HSE06 (partly with r2SCAN force constants) + T-matrix run on 4H-SiC in P63mc, Gd on Si's site, 4H polytype, quasi-cubic (k) Si site, charge -1 (remark: not checked against measurements; the defect's scattering is probably a little low; a weak resonance can come from the cell's size; from a small supercell, whose images affect the defect strongly) finished: resonant phonon-scattering frequency = 3.0 THz
HSE06 (partly with r2SCAN force constants) + T-matrix run on cubic diamond (C), Mn on C's site, charge -1 (remark: not checked against measurements; from a small supercell, whose images affect the defect strongly) finished: resonant phonon-scattering frequency = 8.8 THz